Simulation summary

| formula | space group | case | method | specific surface energy [J m⁻²] |
|---|---|---|---|---|
| AcAlN₂ | P2₁/c, no. 14 | (001)-oriented surface | r2SCAN+rVV10 | 1.40 |
| BaSrAgGe2 | Cmcm | (010) surface | PBE | 0.20 |
| HfLuPt₂ | Pmmn, no. 59 | (001)-oriented surface | r2SCAN+rVV10 | 1.50 |
| α-ThC2 | C2/c | (110) surface | r2SCAN | 1.55 |
| CdCl2-type Br₂Cd | R-3m, no. 166 | (01-18)-oriented surface | r2SCAN+rVV10 | 0.25 |
| CuHg₃Te₄ | P-43m, no. 215 | (211)-oriented surface | PBE | 0.18 |
| GaIr₅ | P6₃/mcm, no. 193 | (21-30)-oriented surface | r2SCAN | 2.25 |
| CsH₂La₂S₂ | R-3m, no. 166 | (10-17)-oriented surface | r2SCAN | 0.49 |